DFT results

[EAM (force field)] Ta2Pt (space group I4/mcm, tetragonal): cell volume per atom = 18 Å3/atom
[HSE06] Cu3VS3Se (space group R3m, rhombohedral), under uniaxial strain of -0.75% in the [11-20] direction: cell volume per atom = 21 Å3/atom
[optB86b-vdW] TaMo2SiC4 (space group P3m1, trigonal): cell volume per atom = 12 Å3/atom
[PET-OMat-S+D3(BJ) (machine-learned potential)] BiSbSe3 (space group R3m, rhombohedral), under 3 GPa: cell volume per atom = 26 Å3/atom
[PET-OMAD-S (machine-learned potential)] Zn2GaPN4 (space group I-4, tetragonal): cell volume per atom = 11 Å3/atom
[r²SCAN] In2Ga2Sb3As (space group P4mm, tetragonal): cell volume per atom = 25 Å3/atom
[optB88-vdW] Ru2RhAl3 (space group P4/mmm): cell volume per atom = 14 Å3/atom
[r²SCAN] ordered GaP0.4As0.6 (space group I-4m2, tetragonal): cell volume per atom = 22 Å3/atom